Simulation summary

Within PET-OMat-S (machine-learned potential), LaThAg$_4$ [P6/mmm] (2 + 2 superlattice) is found to have a single-crystal elastic constant C44 of 21.40 GPa, a Poisson's ratio from the Hill-averaged bulk and shear moduli of 0.338, a polycrystalline longitudinal sound velocity of 3.210 km s⁻¹, a shear sound speed (polycrystalline) of 1.587 km s⁻¹ and a θ$_D$^el of 183.7 K.
NiAgCu$_2$ [P4/mmm] was studied in SevenNet-0 (machine-learned potential), where its single-crystal elastic constant C44 equals 52.31 GPa and its maximum zone-centre phonon frequency ω$_{max}$ of the modelled cell equals 231.2 1/cm.
Mo$_2$S$_2$TeSe [R3m] (2 + 2 superlattice) was studied in PET-OMat-S+D3(BJ) (machine-learned potential), where its single-crystal elastic constant C44 equals 20.34 GPa and its Poisson's ratio from the Hill-averaged bulk and shear moduli equals 0.243.
Within PET-OMat-S (machine-learned potential), MnFeNi [I4mm] is found to have a single-crystal elastic constant C44 of 108.8 GPa, a maximum zone-centre phonon frequency ω$_{max}$ of the modelled cell of 232.2 1/cm, a Poisson's ratio from the Hill-averaged bulk and shear moduli of 0.245, a polycrystalline longitudinal sound velocity of 4.590 km s⁻¹, a shear sound speed (polycrystalline) of 2.668 km s⁻¹ and a θ$_D$^el of 392.9 K.
In2AlGaO6 [R3] was studied in MACE-MPA-0 (machine-learned potential), where its single-crystal elastic constant C44 equals 72.90 GPa, its Poisson's ratio from the Hill-averaged bulk and shear moduli equals 0.291, its polycrystalline longitudinal sound velocity equals 6.582 km s⁻¹, its shear sound speed (polycrystalline) equals 3.571 km s⁻¹ and its θ$_D$^el equals 533.4 K.
HfZrS$_2$Se$_2$ [P3m1] (1 + 1 superlattice) was studied in rev-vdW-DF2, where its single-crystal elastic constant C44 equals 12.28 GPa.